When Cu2CdSiSe4 (Pmn21) (+2% uniaxial strain along [010]) is calculated with SevenNet-l3i5 (machine-learned potential), the E(ε) − E(0) is 1.468 meV/atom and the stress along the uniaxial loading direction (positive for tension) is 1.027 GPa. We ran SCAN on KF (Fm-3m) (-0.8% biaxial strain in the (111) plane) and found that its E(ε) − E(0) is 0.547 meV/atom and its average in-plane stress (σxx + σyy)/2 (tensile > 0) is -0.438 GPa. We ran SCAN+rVV10 on BaAl2O4 (Ama2) (+2% biaxial strain in the (001) plane, other dimensions held) and found that its E(ε) − E(0) is 8.184 meV/atom and its average in-plane stress (σxx + σyy)/2 (tensile > 0) is 4.543 GPa. When ordered Sn₀.₃Si₀.₇ (I4̄m2) (-1.5% biaxial strain in the (001) plane, other dimensions held) is calculated with SevenNet-0 (machine-learned potential), the E(ε) − E(0) is 4.962 meV/atom and the average in-plane stress (σxx + σyy)/2 (tensile > 0) is -2.296 GPa.